First-principles data

Q: What does r2SCAN meta-GGA give for Zn$_{4}$La$_{3}$Si$_{4}$ [Immm]?
A: The absorptive part ε$_{2}$ of the interband dielectric function averaged from 800 to 2500 nm is 27.

Q: What does r2SCAN meta-GGA give for Au5Ge [C2]?
A: The absorptive part ε$_{2}$ of the interband dielectric function averaged from 800 to 2500 nm is 57.

Q: What does r2SCAN meta-GGA give for Au$_{8}$Pd$_{4}$Sr [I4/mmm]?
A: The absorptive part ε$_{2}$ of the interband dielectric function averaged from 800 to 2500 nm is 38.

Task: estimate the r2SCAN meta-GGA result for PtCo$_{2}$Ti$_{6}$ [Immm].
Answer: absorptive part ε$_{2}$ of the interband dielectric function averaged from 800 to 2500 nm 46

Q: What does r2SCAN meta-GGA give for Cu$_{8}$SrAs$_{4}$ [I4/m]?
A: The absorptive part ε$_{2}$ of the interband dielectric function averaged from 800 to 2500 nm is 16.

Q: What does r2SCAN meta-GGA give for AuCu$_{9}$Pt$_{2}$ [P4/mmm]?
A: The absorptive part ε$_{2}$ of the interband dielectric function averaged from 800 to 2500 nm is 37.

Q: What does r2SCAN meta-GGA give for Zr4MnFe3 [P4/mmm]?
A: The absorptive part ε$_{2}$ of the interband dielectric function averaged from 800 to 2500 nm is 25.

Task: estimate the r2SCAN meta-GGA result for GaCuNb [P2$_{1}$/m].
Answer: absorptive part ε$_{2}$ of the interband dielectric function averaged from 800 to 2500 nm 33

Task: estimate the r2SCAN meta-GGA result for Hf$_{3}$Se$_{4}$ [P6$_{3}$/m].
Answer: absorptive part ε$_{2}$ of the interband dielectric function averaged from 800 to 2500 nm 25

Task: estimate the r2SCAN meta-GGA result for Al$_{2}$RhMgBa [P4/mmm].
Answer: absorptive part ε$_{2}$ of the interband dielectric function averaged from 800 to 2500 nm 10

Task: estimate the r2SCAN meta-GGA result for RuCaB$_{4}$ [Cmmm].
Answer: absorptive part ε$_{2}$ of the interband dielectric function averaged from 800 to 2500 nm 14

Task: estimate the r2SCAN meta-GGA result for Zr$_{3}$HfSe$_{6}$ [C2/m].
Answer: absorptive part ε$_{2}$ of the interband dielectric function averaged from 800 to 2500 nm 15